Simulation summary

- an α-In2Se3-type monolayer of Ga2Se3 in its polar form, the polar form is taken with its fourfold metal below and sixfold above, doped by two symmetric gates, carriers at 300 K, atoms held fixed: PBEsol with spin-orbit coupling (remark: not checked against measurements; rough if the carriers fill a light pocket) electron chemical potential referenced to the valence band maximum (VBM) at a hole density p2D = 10×10¹³ cm⁻² -65 meV, electron chemical potential referenced to the valence band maximum (VBM) at a hole density p2D = 3×10¹³ cm⁻² -4 meV, electron chemical potential referenced to the valence band maximum (VBM) at a hole density p2D = 1×10¹³ cm⁻² 33 meV, μ − E_CBM at an areal electron density of 1×10¹³ cm⁻² 80 meV, μ − E_CBM at an areal electron density of 3×10¹³ cm⁻² 139 meV
- NbOI2-type monolayer of NbOBr2 in its polar form, doped by two symmetric gates, carriers at 300 K, atoms held fixed: r2SCAN+rVV10 (remark: not checked against measurements; rough if the carriers fill a light pocket) electron chemical potential referenced to the valence band maximum (VBM) at a hole density p2D = 10×10¹³ cm⁻² -16 meV, electron chemical potential referenced to the valence band maximum (VBM) at a hole density p2D = 3×10¹³ cm⁻² 25 meV, electron chemical potential referenced to the valence band maximum (VBM) at a hole density p2D = 1×10¹³ cm⁻² 56 meV, μ − E_CBM at an areal electron density of 1×10¹³ cm⁻² 22 meV, μ − E_CBM at an areal electron density of 3×10¹³ cm⁻² 89 meV